Simulation summary

formula, case, method, result
first intermediate of Ge-O bond cleavage in the GeO₂ cluster model Ge(OGeH₃)(OH)₂-OGeH₃ by HF in the presence of H₃O⁺ in aqueous solution, "3 further explicit waters, etchant at 1 mol/L, its parts already together, associative path; at this point: adduct", B3LYP-D4/C-PCM, Ge-O bond distance (bond to the leaving group) 1.782 Å; Ge–F distance to the incoming group 1.857 Å; new bond–leaving group bond angle 92 deg
third transition state in the aqueous cleavage of the Ge-O bond of Ge(OH)3-OSiH3 (a cluster model of SiGe's oxide) by water, "6 further explicit waters, in pure water, associative path; at this point: H transfer", B3LYP-D4/C-PCM, Ge-O bond distance (bond to the leaving group) 1.991 Å; magnitude of the imaginary frequency ν‡ 536 cm-1
first saddle point along the Ge–O bond-breaking path for Ge(OH)₃-OGe(OH)₃ (GeO₂ cluster model) + F⁻ in water, "2 further explicit waters, etchant at 1 mol/L, associative path; at this point: Ge-F forms", B3LYP-D4/C-PCM, Ge-O bond distance (bond to the leaving group) 1.784 Å; magnitude of the imaginary frequency ν‡ 134 cm-1; interatomic distance r(Ge-F) for the developing bond 2.391 Å; forming bond–leaving group bond angle 84 deg
third transition state in the aqueous cleavage of the Ge-O bond of Ge(OH)3-OSiH3 (a cluster model of SiGe's oxide) by acid hydrolysis with H3O⁺, "2 further explicit waters, etchant at 1 mol/L, associative path; at this point: Ge-O breaks and H transfer", B3LYP-D4/C-PCM, Ge-O bond distance (bond to the leaving group) 2.293 Å; magnitude of the imaginary frequency ν‡ 403 cm-1